V_Si near the interface of SiO$_{2}$ on strain-relaxed Si$_{0.25}$Ge$_{0.75}$(001), d$_{int}$ = 2.4 Å in Si$_{0.25}$Ge$_{0.75}$ (interface #1), 1NN shell: 2 Ge, 2 Si by HSE06 (remark: one site in one model; the defect moves or rebonds away from this site; includes a wider rearrangement of the stack; its rebonding leaves an atom further out short of a bond; not converged with the cell's size; this method missed its lab check) → Fermi level position above the Si$_{0.25}$Ge$_{0.75}$ VBM where the stable charge state changes between -2 and -3 0.77 eV, depth of the (-2/-3) level below the Si$_{0.25}$Ge$_{0.75}$ conduction band minimum 0.06 eV, (-2/-3) charge transition level above the VBM of amorphous SiO$_{2}$ 5.13 eV, conduction band minimum of amorphous SiO$_{2}$ minus the (-2/-3) charge transition level 2.34 eV